Relaxed structures from a DFT study of the reaction N-Ta(NtBu)(NEt2)2* + H → N-Ta(NtBu)(NEt2)* + HNEt2 (ligand's removal by a hydrogen atom; following N-H* + Ta(NtBu)(NEt2)3 → N-Ta(NtBu)(NEt2)2* + HNEt2; the grafted Ta is bonded to one N of the surface) on θ-TaN(0001), with a full layer of NH in the places of the next N

They can include metastable forms and reference structures, such as a clean host or a free molecule. Learned potentials proposed many of the starting structures, and made any amorphous part.

A slab (C8H30N50Ta49, net moment 0.4 μB), relaxed in r2SCAN+rVV10 with the first 36 atoms held:
137
Lattice="10.1499 0 0 -5.0749 8.79 0 0 0 27.5" pbc="T T F"
Ta 0 0 6
Ta 5.075 0 6
Ta 2.537 1.465 6
Ta 7.612 1.465 6
Ta 0 2.93 6
Ta 5.075 2.93 6
Ta -2.537 4.395 6
Ta 2.537 4.395 6
Ta 0 5.86 6
Ta 5.075 5.86 6
Ta -2.537 7.325 6
Ta 2.537 7.325 6
N 3.383 0 7.44
N 8.458 0 7.44
N 0.846 1.465 7.44
N 5.921 1.465 7.44
N -1.692 2.93 7.44
N 3.383 2.93 7.44
N 0.846 4.395 7.44
N 5.921 4.395 7.44
N -1.692 5.86 7.44
N 3.383 5.86 7.44
N -4.229 7.325 7.44
N 0.846 7.325 7.44
Ta 0 0 8.88
Ta 5.075 0 8.88
Ta 2.537 1.465 8.88
Ta 7.612 1.465 8.88
Ta 0 2.93 8.88
Ta 5.075 2.93 8.88
Ta -2.537 4.395 8.88
Ta 2.537 4.395 8.88
Ta 0 5.86 8.88
Ta 5.075 5.86 8.88
Ta -2.537 7.325 8.88
Ta 2.537 7.325 8.88
N 3.384 0.001 10.314
N 0.846 1.465 10.314
N 5.922 1.464 10.313
N -1.69 2.929 10.313
N 3.382 2.931 10.315
N 0.846 4.396 10.316
N 5.919 4.396 10.312
N -1.69 5.861 10.311
N 3.382 5.86 10.318
N 0.847 7.324 10.316
N 5.919 7.325 10.312
N 3.383 8.788 10.315
Ta 2.536 1.464 11.768
Ta 7.613 1.467 11.769
Ta 0.001 2.932 11.771
Ta 5.075 2.93 11.768
Ta -2.538 4.396 11.761
Ta 2.538 4.393 11.775
Ta 0.001 5.861 11.772
Ta 5.075 5.86 11.772
Ta -2.54 7.325 11.761
Ta 2.54 7.324 11.774
Ta -5.074 8.789 11.769
Ta 0.001 8.789 11.769
N 8.466 0.002 13.182
N 0.839 1.461 13.18
N 5.918 1.469 13.176
N -1.694 2.936 13.17
N 3.383 2.925 13.18
N 0.843 4.397 13.185
N 5.919 4.402 13.174
N -1.694 5.862 13.157
N 3.396 5.859 13.193
N 0.845 7.323 13.184
N 5.914 7.318 13.172
N -1.689 8.786 13.169
Ta 0.001 0 14.638
Ta 5.062 0.001 14.641
Ta 2.534 1.451 14.642
Ta 7.622 1.482 14.635
Ta -0.009 2.931 14.645
Ta 5.076 2.939 14.626
Ta -2.529 4.403 14.622
Ta 2.549 4.375 14.65
Ta -2.534 7.333 14.617
Ta 2.558 7.33 14.65
Ta -0.039 5.864 14.661
Ta 5.062 5.858 14.664
N 3.392 0.006 15.852
N 8.454 0.002 15.876
N 0.848 1.466 15.883
N 5.934 1.465 15.866
N 3.39 2.925 15.872
N 8.452 2.925 15.864
N 0.857 4.402 15.873
N 5.965 4.418 15.927
N -1.664 5.86 15.937
N 3.352 5.856 15.885
N 0.862 7.328 15.868
N -4.174 7.263 16.055
H -4.467 8.022 16.688
H 5.927 3.901 16.803
H 8.387 0.02 16.886
H 5.941 1.439 16.879
H 0.849 1.537 16.893
H 3.37 2.912 16.884
H 8.369 2.955 16.873
H 0.837 4.434 16.885
H 3.303 5.873 16.896
H 0.83 7.309 16.881
H -1.728 8.635 16.853
Ta -3.041 6.046 17.32
H 4.68 4.269 18.124
H 2.566 1.193 18.244
H 4.833 0.078 18.285
N -2.44 7.288 18.489
H -0.88 3.37 18.619
N 6.695 4.491 18.657
H -0.803 5.124 18.866
C 5.316 4.174 19.014
C 2.365 0.795 19.242
H 1.286 0.651 19.346
H 5.245 3.119 19.333
C -1.084 4.174 19.332
C -0.465 8.472 19.28
H 0.067 7.524 19.398
C -1.978 8.247 19.446
C 7.604 4.191 19.756
H 4.745 6.112 19.803
H 4.988 0.387 20.026
H 2.688 1.536 19.979
C 4.712 5.061 20.106
H 7.341 3.204 20.171
H -0.437 4.026 20.2
H 3.67 4.785 20.29
H -2.658 4.91 20.581
C -2.25 7.745 20.871
H 5.253 4.97 21.049
H -3.311 7.517 20.992
H -1.679 6.835 21.064
H -1.965 8.496 21.614

A slab (C8H30N50Ta49, net moment 0.3 μB), relaxed in r2SCAN+rVV10 with the first 36 atoms held:
137
Lattice="10.1499 0 0 -5.0749 8.79 0 0 0 27.5" pbc="T T F"
Ta 0 0 6
Ta 5.075 0 6
Ta 2.537 1.465 6
Ta 7.612 1.465 6
Ta 0 2.93 6
Ta 5.075 2.93 6
Ta -2.537 4.395 6
Ta 2.537 4.395 6
Ta 0 5.86 6
Ta 5.075 5.86 6
Ta -2.537 7.325 6
Ta 2.537 7.325 6
N 3.383 0 7.44
N 8.458 0 7.44
N 0.846 1.465 7.44
N 5.921 1.465 7.44
N -1.692 2.93 7.44
N 3.383 2.93 7.44
N 0.846 4.395 7.44
N 5.921 4.395 7.44
N -1.692 5.86 7.44
N 3.383 5.86 7.44
N -4.229 7.325 7.44
N 0.846 7.325 7.44
Ta 0 0 8.88
Ta 5.075 0 8.88
Ta 2.537 1.465 8.88
Ta 7.612 1.465 8.88
Ta 0 2.93 8.88
Ta 5.075 2.93 8.88
Ta -2.537 4.395 8.88
Ta 2.537 4.395 8.88
Ta 0 5.86 8.88
Ta 5.075 5.86 8.88
Ta -2.537 7.325 8.88
Ta 2.537 7.325 8.88
N 3.382 0.001 10.316
N 8.46 0 10.315
N 0.846 1.464 10.317
N 5.92 1.466 10.313
N -1.69 2.929 10.312
N 3.382 2.929 10.316
N 0.846 4.393 10.312
N 5.919 4.396 10.314
N -1.692 5.861 10.311
N 3.383 5.86 10.314
N -4.229 7.326 10.315
N 0.847 7.327 10.313
Ta 5.074 0 11.769
Ta 10.148 -0.001 11.774
Ta 2.536 1.467 11.774
Ta 7.613 1.466 11.769
Ta 0 2.93 11.772
Ta 5.076 2.932 11.769
Ta -2.536 4.394 11.762
Ta 2.536 4.396 11.77
Ta 0.001 5.858 11.76
Ta 5.075 5.862 11.772
Ta -2.538 7.326 11.771
Ta 2.538 7.323 11.769
N 8.453 0 13.18
N 0.84 1.475 13.192
N 5.926 1.466 13.177
N -1.684 2.93 13.173
N 3.381 2.938 13.183
N 0.843 4.387 13.172
N 5.927 4.396 13.172
N -1.69 5.858 13.156
N 3.382 5.853 13.182
N -4.227 7.323 13.184
N 0.841 7.324 13.169
N -1.692 8.788 13.183
Ta 10.127 0.001 14.649
Ta 7.617 1.472 14.628
Ta 5.088 2.95 14.639
Ta -2.537 4.401 14.623
Ta 2.533 4.395 14.638
Ta 0.004 5.866 14.617
Ta 5.078 5.854 14.647
Ta 2.525 7.319 14.644
Ta 0.009 8.779 14.639
Ta 2.532 1.485 14.651
Ta 0.006 2.916 14.661
Ta -2.517 7.296 14.655
N 3.38 0.014 15.866
N 8.452 0.007 15.876
N 0.858 1.436 15.885
N 5.912 1.475 15.867
N 3.385 2.927 15.876
N 5.921 4.393 15.863
N -1.711 5.894 15.927
N 3.379 5.861 15.882
N -4.227 7.337 15.873
N 0.843 7.334 15.854
N -1.671 2.992 15.961
N 0.759 4.411 16.031
H 1.506 4.546 16.723
H 8.084 2.504 16.76
H 0.885 1.41 16.896
H 5.867 1.449 16.879
H 3.433 2.885 16.887
H 6.053 4.347 16.868
H 3.43 5.89 16.893
H 0.713 7.2 16.852
H -4.181 7.338 16.885
H -1.692 8.761 16.878
H 3.389 8.755 16.888
Ta -0.925 4.771 17.31
H 2.29 7.199 18.235
H 7.946 1.97 18.334
H 0.188 8.565 18.43
H 5.261 5.303 18.457
N -0.069 5.87 18.473
N 7.774 4.038 18.6
H 6.34 2.482 18.816
C 7.414 2.682 18.978
H 2.503 5.738 19.219
H -2.608 6.024 19.164
C 2.081 6.747 19.208
C -0.013 8.112 19.406
C 7.17 5.044 19.477
C 5.642 5.076 19.458
C 0.565 6.686 19.462
H -1.095 8.081 19.553
H 5.203 4.128 19.779
H 2.588 7.336 19.979
H 5.277 5.85 20.137
H 0.425 8.75 20.179
C 7.764 2.308 20.42
H -2.642 4.915 20.516
H 7.608 1.239 20.578
H -1.339 2.543 20.626
H 0.702 5.075 20.903
C 0.324 6.099 20.861
H 7.147 2.842 21.144
H -0.743 6.078 21.082
H 0.828 6.691 21.63
